Q: What does r2SCAN+rVV10 give for ordered Hg0.25Cd0.75S (P-43m)?
A: The crystallographic density D_x is 5.50 g/cm³, the energy above the convex hull of competing phases is 15 meV/atom and the crystal binding energy relative to isolated atoms is 2.75 eV atom⁻¹.